First-principles data

Formula & Space group & Case & Method & Remark & Result \\
\hline
ZrNi4Zn & F-43m & r2SCAN structure & r2SCAN + Boltzmann transport with a constant relaxation time & this method missed its lab check on Hall coefficients for a constant mean free path & initial slope dρ_H/dB of the ordinary Hall resistivity at 295 K (negative if electron-like) 3.49 ×10⁻¹⁰ m³/C \\
BaNi2Ge2 & I4/mmm & r2SCAN structure & PBEsol + Boltzmann transport with a constant mean free path & the same calculation in r2SCAN missed its lab check; so anisotropic that a polycrystal's value can lie far from the mean & ordinary RH (B ∥ a, B → 0, 295 K) 0.572 ×10⁻¹⁰ m³/C; weak-field ordinary Hall constant at 295 K for a c-axis field (positive if hole-like) -0.161 ×10⁻¹⁰ m³/C; orientationally averaged weak-field ordinary Hall coefficient at 295 K 0.328 ×10⁻¹⁰ m³/C \\
IrSn4 & I41/acd, No. 142 & r2SCAN lattice parameters and atomic positions & LAK + Boltzmann transport with a constant relaxation time & the same calculation in r2SCAN missed its lab check on Hall coefficients for a constant mean free path & ordinary RH (B ∥ a, B → 0, 295 K) 7.15 ×10⁻¹⁰ m³/C; weak-field ordinary Hall constant at 295 K for a c-axis field (positive if hole-like) 7.15 ×10⁻¹⁰ m³/C; orientationally averaged weak-field ordinary Hall coefficient at 295 K 7.15 ×10⁻¹⁰ m³/C \\
CaNi4B & P6/mmm, No. 191 & r2SCAN lattice parameters and atomic positions & LAK + Boltzmann transport with a constant mean free path & the same calculation in r2SCAN missed its lab check & ordinary RH (B ∥ a, B → 0, 295 K) -2.65 ×10⁻¹⁰ m³/C; weak-field ordinary Hall constant at 295 K for a c-axis field (positive if hole-like) 5.78 ×10⁻¹⁰ m³/C; orientationally averaged weak-field ordinary Hall coefficient at 295 K 0.160 ×10⁻¹⁰ m³/C \\
HfCu2P2 & P-3m1, No. 164 & r2SCAN lattice parameters and atomic positions & LAK + Boltzmann transport with a constant relaxation time & the same calculation in r2SCAN missed its lab check on Hall coefficients for a constant mean free path; the mean Hall coefficient's sign depends on the scattering that is assumed & ordinary RH (B ∥ a, B → 0, 295 K) -4.57 ×10⁻¹⁰ m³/C; weak-field ordinary Hall constant at 295 K for a c-axis field (positive if hole-like) 30.3 ×10⁻¹⁰ m³/C; orientationally averaged weak-field ordinary Hall coefficient at 295 K 7.05 ×10⁻¹⁰ m³/C \\
SrOs2P2 & I4/mmm & r2SCAN structure & PBEsol + Boltzmann transport with a constant mean free path & the same calculation in r2SCAN missed its lab check & ordinary RH (B ∥ a, B → 0, 295 K) 3.66 ×10⁻¹⁰ m³/C; weak-field ordinary Hall constant at 295 K for a c-axis field (positive if hole-like) -2.77 ×10⁻¹⁰ m³/C; orientationally averaged weak-field ordinary Hall coefficient at 295 K 1.51 ×10⁻¹⁰ m³/C \\
Pt2Al3 & P-3m1, No. 164 & - & r2SCAN + Boltzmann transport with electron-phonon scattering & this method missed its lab check on Hall coefficients for a constant mean free path & ordinary RH (B ∥ a, B → 0, 295 K) 4.94 ×10⁻¹⁰ m³/C; weak-field ordinary Hall constant at 295 K for a c-axis field (positive if hole-like) 5.09 ×10⁻¹⁰ m³/C; orientationally averaged weak-field ordinary Hall coefficient at 295 K 4.99 ×10⁻¹⁰ m³/C; phonon-limited Hall mobility at 295 K from direction-averaged transport coefficients 84 cm²/Vs \\
La3GaBr3 & Pm-3m & r2SCAN structure & r2SCAN + Boltzmann transport with a constant mean free path & this method missed its lab check; without dispersion, so weakly bound layers or chains may lie too far apart & initial slope dρ_H/dB of the ordinary Hall resistivity at 295 K (negative if electron-like) -10.9 ×10⁻¹⁰ m³/C \\
HfCuGa & P63/mmc, No. 194 & r2SCAN lattice parameters and atomic positions & PBEsol + Boltzmann transport with a constant relaxation time & the same calculation in r2SCAN missed its lab check on Hall coefficients for a constant mean free path; the lattice has imaginary phonons at 295 K in one or more functionals & ordinary RH (B ∥ a, B → 0, 295 K) 0.211 ×10⁻¹⁰ m³/C; weak-field ordinary Hall constant at 295 K for a c-axis field (positive if hole-like) 5.25 ×10⁻¹⁰ m³/C; orientationally averaged weak-field ordinary Hall coefficient at 295 K 1.89 ×10⁻¹⁰ m³/C \\
Sc2Ir & Fd-3m, No. 227 & r2SCAN lattice parameters and atomic positions & HSE06 + Boltzmann transport with a constant relaxation time & the same calculation in r2SCAN missed its lab check on Hall coefficients for a constant mean free path & initial slope dρ_H/dB of the ordinary Hall resistivity at 295 K (negative if electron-like) -15.2 ×10⁻¹⁰ m³/C \\
beta-strontium disilicide & I41/amd, No. 141 & r2SCAN lattice parameters and atomic positions & r2SCAN + Boltzmann transport with a constant mean free path & this method missed its lab check; a component's sign depends on the scattering that is assumed; the bands' parts of the mean Hall coefficient nearly cancel, so unequal scattering could change even its sign & ordinary RH (B ∥ a, B → 0, 295 K) 1.85 ×10⁻¹⁰ m³/C; weak-field ordinary Hall constant at 295 K for a c-axis field (positive if hole-like) -1.07 ×10⁻¹⁰ m³/C; orientationally averaged weak-field ordinary Hall coefficient at 295 K 0.877 ×10⁻¹⁰ m³/C \\
Y2Zn17 & R-3m, No. 166 & r2SCAN lattice parameters and atomic positions & LAK + Boltzmann transport with a constant relaxation time & the same calculation in r2SCAN missed its lab check on Hall coefficients for a constant mean free path; the mean Hall coefficient's sign depends on the scattering that is assumed; may not be converged & ordinary RH (B ∥ a, B → 0, 295 K) -1.12 ×10⁻¹⁰ m³/C; weak-field ordinary Hall constant at 295 K for a c-axis field (positive if hole-like) 0.296 ×10⁻¹⁰ m³/C; orientationally averaged weak-field ordinary Hall coefficient at 295 K -0.649 ×10⁻¹⁰ m³/C \\
titanium dodecaberyllide & I4/mmm, No. 139 & r2SCAN lattice parameters and atomic positions & PBEsol + Boltzmann transport with a constant relaxation time & the same calculation in r2SCAN missed its lab check on Hall coefficients for a constant mean free path; so anisotropic that a polycrystal's value can lie far from the mean & ordinary RH (B ∥ a, B → 0, 295 K) 1.95 ×10⁻¹⁰ m³/C; weak-field ordinary Hall constant at 295 K for a c-axis field (positive if hole-like) 6.17 ×10⁻¹⁰ m³/C; orientationally averaged weak-field ordinary Hall coefficient at 295 K 3.35 ×10⁻¹⁰ m³/C \\
rammelsbergite (nickel diarsenide) & Pnnm, No. 58 & r2SCAN-optimized geometry with lattice parameters c < a < b & r2SCAN + Boltzmann transport with a constant mean free path & this method missed its lab check; the mean Hall coefficient's sign depends on the scattering that is assumed & ordinary RH (B ∥ a, B → 0, 295 K) -0.678 ×10⁻¹⁰ m³/C; ordinary RH (B ∥ b, B → 0, 295 K) -0.541 ×10⁻¹⁰ m³/C; weak-field ordinary Hall constant at 295 K for a c-axis field (positive if hole-like) -4.66 ×10⁻¹⁰ m³/C; orientationally averaged weak-field ordinary Hall coefficient at 295 K -1.96 ×10⁻¹⁰ m³/C \\
LiCaSi2 & Pnma, No. 62 & r2SCAN-relaxed structure, b < a < c & PBEsol + Boltzmann transport with a constant relaxation time & the same calculation in r2SCAN missed its lab check on Hall coefficients for a constant mean free path; so anisotropic that a polycrystal's value can lie far from the mean & ordinary RH (B ∥ a, B → 0, 295 K) 5.36 ×10⁻¹⁰ m³/C; ordinary RH (B ∥ b, B → 0, 295 K) 17.5 ×10⁻¹⁰ m³/C; weak-field ordinary Hall constant at 295 K for a c-axis field (positive if hole-like) 4.29 ×10⁻¹⁰ m³/C; orientationally averaged weak-field ordinary Hall coefficient at 295 K 9.04 ×10⁻¹⁰ m³/C \\
D024 TiPd3 & P63/mmc & r2SCAN structure & PBEsol + Boltzmann transport with a constant mean free path & the same calculation in r2SCAN missed its lab check & ordinary RH (B ∥ a, B → 0, 295 K) 3.07 ×10⁻¹⁰ m³/C; weak-field ordinary Hall constant at 295 K for a c-axis field (positive if hole-like) 11.2 ×10⁻¹⁰ m³/C; orientationally averaged weak-field ordinary Hall coefficient at 295 K 5.80 ×10⁻¹⁰ m³/C \\
Ca5Au3 & I4/mcm, No. 140 & r2SCAN lattice parameters and atomic positions & PBEsol + Boltzmann transport with a constant mean free path & the same calculation in r2SCAN missed its lab check; a component's sign depends on the scattering that is assumed & ordinary RH (B ∥ a, B → 0, 295 K) -10.5 ×10⁻¹⁰ m³/C; weak-field ordinary Hall constant at 295 K for a c-axis field (positive if hole-like) 1.58 ×10⁻¹⁰ m³/C; orientationally averaged weak-field ordinary Hall coefficient at 295 K -6.49 ×10⁻¹⁰ m³/C \\
LaRhGe2 & Cmcm, No. 63 & r2SCAN-optimized geometry with lattice parameters c < a < b & r2SCAN + Boltzmann transport with a constant relaxation time & this method missed its lab check on Hall coefficients for a constant mean free path; a component's sign depends on the scattering that is assumed; so anisotropic that a polycrystal's value can lie far from the mean & ordinary RH (B ∥ a, B → 0, 295 K) 4.17 ×10⁻¹⁰ m³/C; ordinary RH (B ∥ b, B → 0, 295 K) 0.148 ×10⁻¹⁰ m³/C; weak-field ordinary Hall constant at 295 K for a c-axis field (positive if hole-like) 2.01 ×10⁻¹⁰ m³/C; orientationally averaged weak-field ordinary Hall coefficient at 295 K 2.11 ×10⁻¹⁰ m³/C \\
HfSb & Cmcm, No. 63 & r2SCAN-relaxed structure, a < b < c & PBEsol + Boltzmann transport with a constant relaxation time & the same calculation in r2SCAN missed its lab check on Hall coefficients for a constant mean free path; the mean Hall coefficient's sign depends on the scattering that is assumed & ordinary RH (B ∥ a, B → 0, 295 K) -6.11 ×10⁻¹⁰ m³/C; ordinary RH (B ∥ b, B → 0, 295 K) 5.15 ×10⁻¹⁰ m³/C; weak-field ordinary Hall constant at 295 K for a c-axis field (positive if hole-like) -4.43 ×10⁻¹⁰ m³/C; orientationally averaged weak-field ordinary Hall coefficient at 295 K -1.79 ×10⁻¹⁰ m³/C \\
LaAu2Si2 & I4/mmm, No. 139 & r2SCAN lattice parameters and atomic positions & PBEsol + Boltzmann transport with a constant relaxation time & the same calculation in r2SCAN missed its lab check on Hall coefficients for a constant mean free path & ordinary RH (B ∥ a, B → 0, 295 K) 2.84 ×10⁻¹⁰ m³/C; weak-field ordinary Hall constant at 295 K for a c-axis field (positive if hole-like) 0.839 ×10⁻¹⁰ m³/C; orientationally averaged weak-field ordinary Hall coefficient at 295 K 2.17 ×10⁻¹⁰ m³/C \\
beta1-Mg3In & - & r2SCAN lattice parameters and atomic positions & HSE06 + Boltzmann transport with a constant mean free path & the same calculation in r2SCAN missed its lab check & ordinary RH (B ∥ a, B → 0, 295 K) 1.11 ×10⁻¹⁰ m³/C; weak-field ordinary Hall constant at 295 K for a c-axis field (positive if hole-like) -1.93 ×10⁻¹⁰ m³/C; orientationally averaged weak-field ordinary Hall coefficient at 295 K 0.098 ×10⁻¹⁰ m³/C \\
BaAu5 & P6/mmm, No. 191 & r2SCAN lattice parameters and atomic positions & PBEsol + Boltzmann transport with a constant relaxation time & the same calculation in r2SCAN missed its lab check on Hall coefficients for a constant mean free path; a component's sign depends on the scattering that is assumed; so anisotropic that a polycrystal's value can lie far from the mean & ordinary RH (B ∥ a, B → 0, 295 K) 1.03 ×10⁻¹⁰ m³/C; weak-field ordinary Hall constant at 295 K for a c-axis field (positive if hole-like) -2.72 ×10⁻¹⁰ m³/C; orientationally averaged weak-field ordinary Hall coefficient at 295 K -0.218 ×10⁻¹⁰ m³/C \\
HfMoP & P-62m & r2SCAN structure & HSE06 + Boltzmann transport with a constant mean free path & the same calculation in r2SCAN missed its lab check; the mean Hall coefficient's sign depends on the scattering that is assumed; so anisotropic that a polycrystal's value can lie far from the mean & ordinary RH (B ∥ a, B → 0, 295 K) 5.17 ×10⁻¹⁰ m³/C; weak-field ordinary Hall constant at 295 K for a c-axis field (positive if hole-like) -7.15 ×10⁻¹⁰ m³/C; orientationally averaged weak-field ordinary Hall coefficient at 295 K 1.06 ×10⁻¹⁰ m³/C \\
La3B2N4 & Immm, No. 71 & r2SCAN-relaxed structure, a < b < c & HSE06 + Boltzmann transport with a constant relaxation time & the same calculation in r2SCAN missed its lab check on Hall coefficients for a constant mean free path; a component's sign depends on the scattering that is assumed; so anisotropic that a polycrystal's value can lie far from the mean & ordinary RH (B ∥ a, B → 0, 295 K) -16.5 ×10⁻¹⁰ m³/C; ordinary RH (B ∥ b, B → 0, 295 K) 8.10 ×10⁻¹⁰ m³/C; weak-field ordinary Hall constant at 295 K for a c-axis field (positive if hole-like) -1.77 ×10⁻¹⁰ m³/C; orientationally averaged weak-field ordinary Hall coefficient at 295 K -3.41 ×10⁻¹⁰ m³/C \\
Hf5CuSb3 & P63/mcm & r2SCAN structure & LAK + Boltzmann transport with a constant relaxation time & the same calculation in r2SCAN missed its lab check on Hall coefficients for a constant mean free path; so anisotropic that a polycrystal's value can lie far from the mean & ordinary RH (B ∥ a, B → 0, 295 K) 4.77 ×10⁻¹⁰ m³/C; weak-field ordinary Hall constant at 295 K for a c-axis field (positive if hole-like) -20.4 ×10⁻¹⁰ m³/C; orientationally averaged weak-field ordinary Hall coefficient at 295 K -3.61 ×10⁻¹⁰ m³/C \\
rock-salt tantalum(IV) carbide & - & r2SCAN lattice parameters and atomic positions & LAK + Boltzmann transport with a constant relaxation time & the same calculation in r2SCAN missed its lab check on Hall coefficients for a constant mean free path & initial slope dρ_H/dB of the ordinary Hall resistivity at 295 K (negative if electron-like) -1.06 ×10⁻¹⁰ m³/C \\
BaAl2 & Fd-3m & r2SCAN structure & HSE06 + Boltzmann transport with a constant mean free path & the same calculation in r2SCAN missed its lab check; the mean Hall coefficient's sign depends on the scattering that is assumed & initial slope dρ_H/dB of the ordinary Hall resistivity at 295 K (negative if electron-like) 4.22 ×10⁻¹⁰ m³/C \\
CsCl-type CaTl & - & r2SCAN lattice parameters and atomic positions & LAK + Boltzmann transport with a constant mean free path & the same calculation in r2SCAN missed its lab check & initial slope dρ_H/dB of the ordinary Hall resistivity at 295 K (negative if electron-like) 0.492 ×10⁻¹⁰ m³/C \\
CuZr2S4 & Fd-3m & r2SCAN structure & PBEsol + Boltzmann transport with a constant relaxation time & the same calculation in r2SCAN missed its lab check on Hall coefficients for a constant mean free path & initial slope dρ_H/dB of the ordinary Hall resistivity at 295 K (negative if electron-like) -6.31 ×10⁻¹⁰ m³/C \\
trigonal BaSi2 & P-3m1 & r2SCAN structure & r2SCAN+SOC + Boltzmann transport with a constant relaxation time & the same calculation in r2SCAN missed its lab check on Hall coefficients for a constant mean free path & ordinary RH (B ∥ a, B → 0, 295 K) -5.55 ×10⁻¹⁰ m³/C; weak-field ordinary Hall constant at 295 K for a c-axis field (positive if hole-like) -7.40 ×10⁻¹⁰ m³/C; orientationally averaged weak-field ordinary Hall coefficient at 295 K -6.17 ×10⁻¹⁰ m³/C \\
KCu4S3 & P4/mmm, No. 123 & r2SCAN lattice parameters and atomic positions & r2SCAN + Boltzmann transport with a constant mean free path & this method missed its lab check; so anisotropic that a polycrystal's value can lie far from the mean & ordinary RH (B ∥ a, B → 0, 295 K) 11.8 ×10⁻¹⁰ m³/C; weak-field ordinary Hall constant at 295 K for a c-axis field (positive if hole-like) 6.57 ×10⁻¹⁰ m³/C; orientationally averaged weak-field ordinary Hall coefficient at 295 K 10.1 ×10⁻¹⁰ m³/C \\
CaCu4In & F-43m, No. 216 & r2SCAN lattice parameters and atomic positions & r2SCAN+SOC + Boltzmann transport with a constant relaxation time & the same calculation in r2SCAN missed its lab check on Hall coefficients for a constant mean free path; the mean Hall coefficient's sign depends on the scattering that is assumed & initial slope dρ_H/dB of the ordinary Hall resistivity at 295 K (negative if electron-like) -0.093 ×10⁻¹⁰ m³/C \\